Formula, Case, Functional, Remark, log10[uptake rate on Ru(0001) / uptake rate on SiOCH] at 150 °C, log10[uptake rate on Ru(0001) / uptake rate on SiOCH] at 250 °C, log10[uptake rate on Ru(0001) / uptake rate on SiOCH] at 350 °C
"bare Ru(0001) versus methylated amorphous SiO₂ (a model of SiOCH), with 2.8 Si-CH₃ and 1.4 OH per nm²", "initial uptake of bis(cyclopentadienyl)ruthenium after the inhibitor aniline (100 Pa; a full layer wherever it stays), precursor pressure of 10 Pa", transition-state theory on rev-vdW-DF2//r²SCAN+rVV10 (no better than guessing on published processes), "this method missed its lab check on sticking probabilities; first steps on ideal surfaces, not a film's selectivity; one patch of a glass that a learned potential made; the slab may have a lower form; this approach missed its lab check on selectivity; uptake on Ru(0001) may be too high; uptake on SiOCH is rough", 22.5, 17.4, 14.1